DFT results

At the LDA on rescaled PBEsol geometries level, an A-step kink (close-packed edge, square microfacet) on (111) terraces of Cu (space group Fm-3m, no. 225) (non-reconstructed (9 7 13) vicinal model, 6.3 Å between kinks, 8.5 Å terraces) (remark: the same calculation in r2SCAN+rVV10 missed its lab check) shows an energy cost of forming a single kink of 158 meV, an estimated mean separation of thermally excited kinks (25 °C, independent-kink approximation) of 60 nm, an estimated mean separation of thermally excited kinks (200 °C, independent-kink approximation) of 6.4 nm and an estimated mean separation of thermally excited kinks (400 °C, independent-kink approximation) of 2.2 nm.